According to LDA, the (110) surface of cubic C [#227] (7.5 Å layer with hydrogen surface passivation) has a VBM depth below vacuum of 3.53 eV. According to PBE, the (110) surface of tetragonal Na2ClF [#123] (5.3 Å thick layer) has a VBM depth below vacuum of 6.93 eV.